At the RPBE//rev-vdW-DF2 level, MoI adsorbed on Mo(110) precovered with 6.2 O per nm² (1.12 nm² cell) (remark: the same calculation in rev-vdW-DF2 missed its lab check on clean surfaces; an adsorbed state may be short-lived) shows a ΔE_ads relative to the clean surface (positive = weaker adsorption) of 1.37 eV. At the r2SCAN+rVV10//rev-vdW-DF2 level, HF adsorbed on Ru(0001) with an O precoverage of 9.8 nm⁻² (1.02 nm² cell) (remark: the same calculation in rev-vdW-DF2 missed its lab check on clean surfaces; it binds differently on the clean surface) shows a ΔE_ads relative to the clean surface (positive = weaker adsorption) of -0.36 eV. According to r2SCAN+rVV10//rev-vdW-DF2, atomic H adsorbed on Ir(111) precovered with 1.2 (MeCp) per nm² (1.61 nm² cell) (remark: the same calculation in rev-vdW-DF2 missed its lab check on clean surfaces; the clean surface's cell may differ in width) has a ΔE_ads relative to the clean surface (positive = weaker adsorption) of 0.08 eV. According to r2SCAN+rVV10//rev-vdW-DF2, HCO on CO-precovered Rh(111) (6.0 CO/nm²) (1.01 nm² cell) (remark: the same calculation in rev-vdW-DF2 missed its lab check on clean surfaces; an adsorbed state may be short-lived; the slab's lower magnetic state isn't used) has a ΔE_ads relative to the clean surface (positive = weaker adsorption) of -0.01 eV.